compound, space group, theory, volume [Å³/atom]
Sc4Ni8Pt8Zn3Au, Fmm2, PET-OMat-S (machine-learned potential), 15.0
Ga2Al3PAs4, Imm2, r2SCAN meta-GGA, 22.3
FePt3Ni3, Cm, SevenNet-0 (machine-learned potential), 13.0
Ta4VNi, Amm2, PET-OMat-S (machine-learned potential), 16.2
NbMo4SSe9, Cm, rVV10, 21.1
Mg2SnGe2O8, C2/m, WC, 11.3
Pb2HgSnTeSe3, Pm, DFT (PBEsol), 27.8
BaSrPbGe, C2, PET-OMAD-S (machine-learned potential), 34.1
Y4Ga2Sn3Ge, Cm, HSE06 hybrid DFT, 24.5
Ga8Sn, I4/mmm, r2SCAN meta-GGA, 19.1
GaSiO3, P-31m, MACE-MPA-0+D3(BJ) (machine-learned potential), 11.6
Nb8Ni, I4/mmm, r2SCAN meta-GGA, 17.2
MgV4GaC2, P-6m2, DFT (PBEsol), 12.3
Sn2Ge8SeS5Te4, Amm2, PET-MAD-S 1.6 (machine-learned potential), 24.9
Ag2H2F5, Immm, r2SCAN meta-GGA, 13.3
Mg2CdS3, Fdd2, r2SCAN meta-GGA, 23.5